| Formula | System | Functional | Remark | Result |
|---|---|---|---|---|
| unsupported 6-cation-layer (001) slab cleaved from ferroelectric o-HfO₂ (Pca21) | polar axis c, at +3% biaxial strain, with 1 × (OH⁻ added on the positive face and H⁺ added on the negative face) per 28 Å² cell | PBEsol on r²SCAN+rVV10 geometries | not checked against measurements; rough, as the bare film leaves this phase | reaction energy relative to the bare film per pair of charges added to the surfaces, with uptake of H₂O (negative if favorable) -0.405 eV |
| unsupported 5-cation-layer (111) slab cleaved from ferroelectric o-Hf₀.₅Zr₀.₅O₂ (Pca21) | polar axis c, Hf and Zr in alternate planes, with 2 H2O taken up on each face per 45 Å² cell | r²SCAN on r²SCAN+rVV10 geometries | the same calculation in r2SCAN+rVV10 missed its lab check; includes the effect of the field from its faces' net charge | adsorption energy per H₂O relative to the bare film (negative if favorable) -1.375 eV |
| unsupported 12-cation-layer (001) slab cleaved from ferroelectric o-ZrO₂ (Pca21) | polar axis c, 1×2 cell, with 1 × (O²⁻ added on the positive face and O²⁻ taken off on the negative face) per 53 Å² cell | r²SCAN on r²SCAN+rVV10 geometries | not checked against measurements; rough, as the bare film leaves this phase | reaction energy per pair of charges placed on the surfaces, relative to the clean slab (negative if favourable) 0.971 eV |